DFT results

Crystal	Space group	Case	Theory	Result
Au2SiSe2S	Cmc21	-	GGA-PBEsol	hole mass (harmonic mean over directions) 0.940 m_e
Al5As4Sb	I-4	-	vdW-DF2	transverse speed of sound in a polycrystal 3.212 km/s; elastic Debye temperature 356.4 K
WV2S4Te2	P3m1	same cell size and shape as Ta2WS4Te2	HSE06+D3(BJ)	calculated band gap 0.0 eV
silver manganese silicide AgMnSi	P4/nmm	-	SevenNet-0 (machine-learned potential)	elastic constant C11 123.9 GPa; elastic constant C12 74.76 GPa; elastic constant C13 80.53 GPa; elastic constant C33 188.8 GPa; elastic constant C44 -40.95 GPa
K2NiF4-type calcium orthogermanate	-	(100)-plane biaxial strain: -0.75%	WC	hole mass (harmonic mean over directions) 1.228 m_e
Ru2Co2Al7	C2/m	-	GGA-PBEsol	volume 14 Å³ per atom
magnesium nickel tin oxide MgNiSn2O6	R3	spin-unpolarized	PBEsol+U	volume 11 Å³ per atom
intermetallic TaVMo	Imma	sheared by +3.6% between the [010] and [001] axes	GGA-PBEsol	density of states within about 0.2 eV of the Fermi level 0.475 states/eV per atom; energy relative to the unstrained cell 5.116 meV/atom; shear stress 2.925 GPa
Ca3Ag3BiP2	P-6	-	DFT-LDA	formation energy -0.7 eV per atom
samarium cesium selenide SmCsSe2	R-3m	-	GGA-PBEsol	volume 33 Å³ per atom
intermetallic NbMoRuCo	F-43m	+2.4% uniaxial strain parallel to [111]	r²SCAN	net magnetic moment 0.7 μB per atom
ScCu4Sn	F-43m	-	r²SCAN	formation energy -0.2 eV per atom
intermetallic Ca5Pt4	C2/m	(001)-plane biaxial strain: +2.25%	SevenNet-0 (machine-learned potential)	energy relative to the unstrained cell 4.387 meV/atom; mean in-plane stress, positive in tension 1.310 GPa
Sn3TiS4Te4	C2	(100)-plane biaxial strain: +1.5%	WC	density of states within about 0.4 eV of the Fermi level 0.427 states/eV per atom
yttrium zinc tin oxide Y2ZnSnO6	C2/m	-	GGA-PBEsol	formation energy -2.6 eV per atom
scandium oxide Sc2O	P-3m1	-	BLYP	density of states within about 0.2 eV of the Fermi level 1.091 states/eV per atom; mean Fermi velocity 2.286 10⁵ m/s